DFT results

Q: What does hybrid DFT (HSE06) give for the rhombohedral TeSe2 (10-110) surface (R-3m, No. 166) (terminated by Se over Te, from the bulk band edges)?
A: The ionization potential is 5.45 eV.